Within HSE06, Na4B2O5 [C2/c] is found to have a computed min. direct gap of 5.07 eV, a density ρ of 2.25 g/cm³ and a formation energy with respect to competing phases of 81 meV atom⁻¹.

Within r2SCAN, NiAlF7 [P2_1/c] is found to have a computed min. direct gap of 0.44 eV.

PaO(BO3) [Amm2] was studied in HSE06, where its computed min. direct gap equals 5.03 eV.

BaSi(PO4)N [P3_221] was studied in HSE06, where its computed min. direct gap equals 5.17 eV.

BaLaCuTe3 [Cmcm] was studied in HSE06, where its computed min. direct gap equals 1.66 eV.

RbSnBr2Cl [Pnma] was studied in HSE06, where its computed min. direct gap equals 1.78 eV, its computed SOC-corrected band gap equals 1.57 eV, its density ρ equals 3.68 g/cm³ and its formation energy with respect to competing phases equals 9 meV atom⁻¹.

Within HSE06, ordered NaBa1.5Sr1.5CaB3N6 [P-1] is found to have a computed min. direct gap of 3.28 eV, a computed SOC-corrected band gap of 3.26 eV, a density ρ of 3.96 g/cm³ and a formation energy with respect to competing phases of -2 meV atom⁻¹.

PbNb2O6 [C2/c] was studied in HSE06, where its computed min. direct gap equals 4.01 eV and its computed SOC-corrected band gap equals 3.94 eV.

Within HSEsol, RbK2TmV2O8 [P-3m1] (remark: 4f levels left out) is found to have a computed min. direct gap of 5.21 eV and a computed SOC-corrected band gap of 5.07 eV.

HgGeF6 [R-3] was studied in HSE06, where its computed min. direct gap equals 4.96 eV and its computed SOC-corrected band gap equals 4.81 eV.

CuGaSiSe4 [I-4] was studied in HSE06, where its computed min. direct gap equals 1.78 eV, its computed SOC-corrected band gap equals 1.66 eV, its density ρ equals 4.93 g/cm³ and its formation energy with respect to competing phases equals 45 meV atom⁻¹. In experiments on CuGaSiSe4 (tetragonal), the density is 4.71 g/cm³ (calculated from X-ray cell).

Within HSE06, HgZn2BeO4 [Pmn2_1] is found to have a computed min. direct gap of 2.04 eV, a density ρ of 7.36 g/cm³ and a formation energy with respect to competing phases of 84 meV atom⁻¹.

Within HSE06, RaSnO3 [P63/mmc] is found to have a computed min. direct gap of 2.78 eV.

LuScO3 [P6_3cm] was studied in r²SCAN0, where its computed min. direct gap equals 5.80 eV, its density ρ equals 6.94 g/cm³ and its formation energy with respect to competing phases equals 46 meV atom⁻¹.

Hf2TiO6 [P2_1/c] was studied in HSE06, where its computed min. direct gap equals 4.88 eV.

CaGaAlTe4 [I-4] was studied in HSE06, where its computed min. direct gap equals 2.58 eV and its computed SOC-corrected band gap equals 2.30 eV.

Within HSE06, BaAl2Se4 [Cccm] is found to have a computed min. direct gap of 4.13 eV and a computed SOC-corrected band gap of 3.88 eV.

Within HSE06, α-Zn2SiO4 is found to have a computed min. direct gap of 4.83 eV. In experiments on it, the band gap is 5.4 eV (willemite).

Within HSEsol, SrPbSe2 [Fd-3m] is found to have a computed min. direct gap of 2.48 eV, a density ρ of 6.41 g/cm³ and a formation energy with respect to competing phases of 30 meV atom⁻¹.

ZnHfTa2O8 [P-42_1m] was studied in HSE06, where its computed min. direct gap equals 4.60 eV, its density ρ equals 8.61 g/cm³ and its formation energy with respect to competing phases equals 30 meV atom⁻¹.

BaSnN2 [P212121] was studied in HSE06, where its computed min. direct gap equals 2.67 eV and its computed SOC-corrected band gap equals 2.63 eV.

Within HSE06, ZnSn2Se5 [P-1] is found to have a computed min. direct gap of 0.91 eV and a computed SOC-corrected band gap of 0.91 eV.

TiAs2O7 [P21/c] was studied in HSE06, where its computed min. direct gap equals 4.79 eV.

Cs4MgSe3 [P-1] was studied in HSE06, where its computed min. direct gap equals 3.13 eV and its computed SOC-corrected band gap equals 3.00 eV.